Calculated properties

At the DFT-r2SCAN level, monoclinic K₂Zn₃RhF₁₂ (C2/m) shows a states at the Fermi level of 0.22 per eV per atom. According to r2SCAN+U+rVV10, monoclinic NiF₃ (C2/m) has a mean spins with what they induce (Ni) of 1 μB. At the DFT-r2SCAN level, monoclinic Hf₂O(AsO₄)₂ (C2/m) shows an energy above hull of 0.0 meV/atom, a cohesive energy of 5.88 eV/atom, a density of 5.93 g/cm³ and a formation energy with spin-orbit coupling of -2.489 eV/atom. At the DFT-r2SCAN level, tetragonal HfVGe (I4/mmm) (remark: metallic, and in good metals electrons carry most of the heat) shows a bulk over shear modulus of 1.59, a longitudinal sound speed of 5.09 km/s, a transverse sound speed of 2.98 km/s, a mean sound speed of 3.30 km/s, a Debye temperature of 385 K and a minimum lattice thermal conductivity of 0.94 W/(m K). According to r2SCAN+rVV10, monoclinic C₅H₁₀ClN₃ (P2₁/c) has an elastic constant (C44) of 5.2 GPa, an elastic constant (C55) of 9.2 GPa, an elastic constant (C66) of 6.9 GPa, an elastic constant (C15) of -2.1 GPa, an elastic constant (C25) of -3.4 GPa and an elastic constant (C35) of -10.3 GPa. At the DFT-r2SCAN level, Ba3Au2Ga2 (Immm) shows a nearest neighbours (Ga–Ga) of 2.48 Å, a nearest neighbours (Au–Ga) of 2.69 Å, a nearest neighbours (Ba–Ga) of 3.36 Å and a nearest neighbours (Ba–Au) of 3.51 Å. According to DFT-r2SCAN, monoclinic La₂MoN₄ (P2₁/c) has an electron mass (along b) of 0.74 m_e, an electron mass (along c) of 2.0 m_e and an electron mass (normal to the bc plane) of 6.0 m_e. According to DFT-r2SCAN, orthorhombic ScCoSn₃ (Cmmm) has a plasma frequency of 3.31 eV, a rms Fermi velocity of 4.37 ×10⁵ m/s, a resistivity times mean free path of 21.1 ×10⁻¹⁶ Ω m², a lowest plasma frequency of 1.89 eV, a highest plasma frequency of 3.99 eV and a resistivity times mean free path along best axis of 14.6 ×10⁻¹⁶ Ω m².